Simulation summary

With r2SCAN+rVV10, we obtain for non-crystalline Zn0.5Ge0.26Si0.24Ox (remark: a learned potential made the glass) a ρ of 4.38 g/cm³.